At the r2SCAN meta-GGA level, Ba7Al13 (P-3m1, #164) shows a ρ × λ (worst axis) of 86.6 ×10⁻¹⁶ Ω m².

At the r2SCAN meta-GGA level, BaAuIn (P-6m2, #187) shows a ρ × λ (worst axis) of 17.2 ×10⁻¹⁶ Ω m².

According to r2SCAN meta-GGA, NiMnTe6 (R-3) has a ρ × λ (worst axis) of 27.2 ×10⁻¹⁶ Ω m².

At the r2SCAN meta-GGA level, ScZrSeS (R3m, #160) shows a ρ × λ (worst axis) of 15.4 ×10⁻¹⁶ Ω m².

At the r2SCAN meta-GGA level, Sc7Si2Te2 (Imm2, #44) shows a ρ × λ (worst axis) of 77.3 ×10⁻¹⁶ Ω m².

At the r2SCAN meta-GGA level, ZrTi2Al3 (Cmmm, #65) shows a ρ × λ (worst axis) of 24.4 ×10⁻¹⁶ Ω m².

According to r2SCAN meta-GGA, SrRu3Sn6 (Cmcm) has a ρ × λ (worst axis) of 221 ×10⁻¹⁶ Ω m².

At the r2SCAN meta-GGA level, Y3Ir2In3 (P-62m, #189) shows a ρ × λ (worst axis) of 21.3 ×10⁻¹⁶ Ω m².